Computed values

HSEsol gives CoLaGe₃ in #107 a magnetic moment of 0.00 μB/atom. optB86b-vdW predicts that Mn₂Ta in #194 (remark: in its own antiferromagnetic order) has a magnetic moment of 0.00 μB/atom.